Computed values

compound & symmetry & theory & result \\
\hline
triclinic Ag$_6$SeSF$_2$ & P1, No. 1 & r2SCAN meta-GGA & hole effective mass at 21° from [11$\bar{1}$] 0.44 mₑ; hole effective mass at 23° from [101] 1.0 mₑ; hole effective mass at 4° from [1$\bar{1}$$\bar{1}$] 4.4 mₑ \\
monoclinic C$_{10}$H$_9$ClN$_2$O$_4$ & P2$_1$, No. 4 & r²SCAN+rVV10 & hole effective mass along b 2.5 mₑ \\